Computed values

Formula	Space group	Theory	Remark	Result
trigonal ordered GaTe0.5Se0.5	P-3m1, trigonal	PBE+D4	-	harmonic mean of the directional hole effective masses 0.103 mₑ
monoclinic CdHgBeZnS4	Cm, monoclinic	DFT (r2SCAN)	-	harmonic mean of the directional hole effective masses 0.458 mₑ; E_mix (ref. CdHgZn2S4 and CdHgBe2S4, both P3m1) -1.253 meV atom⁻¹
trigonal SnTiO4	P312, trigonal	DFT (r2SCAN)	doubtful	harmonic mean of the directional hole effective masses 4.308 mₑ
tetragonal K5Sr2As3	I4/mmm, tetragonal	PBE+D3(BJ)	-	harmonic mean of the directional hole effective masses 0.502 mₑ
hexagonal Ca4As2Se	P-6m2, hexagonal	DFT-PBEsol	-	harmonic mean of the directional hole effective masses 0.417 mₑ; G_VRH 9.72 GPa; Hill-averaged Young's modulus 26.96 GPa; elastic constant C11 60.36 GPa; elastic constant C12 48.19 GPa; elastic constant C13 21.93 GPa
orthorhombic ZrGeO4	Cmmm, orthorhombic	DFT-PBEsol	-	harmonic mean of the directional hole effective masses 1.697 mₑ; G_VRH 107.0 GPa; Hill-averaged Young's modulus 275.9 GPa; Poisson's ratio (Voigt–Reuss–Hill average) 0.289; longitudinal sound velocity vl (polycrystalline) 7.978 km/s
KLaZrTiO6	I-4	DFT (r2SCAN)	doubtful	harmonic mean of the directional hole effective masses 1.307 mₑ
triclinic Si2GeN4	P1, triclinic	DFT-PBE	-	harmonic mean of the directional hole effective masses 1.477 mₑ